Crystal; Method; Remark; Calculated Tauc optical gap [eV]; n (λ = 633 nm)
melt-quenched amorphous hafnium lanthanum magnesium oxynitride (La/(Hf+La+Mg) = 0.19, Mg/(Hf+La+Mg) = 0.16, N/(N+O) = 0.29); r2SCAN with HSE06's shift; a learned potential made the glass; 3.64; 2.233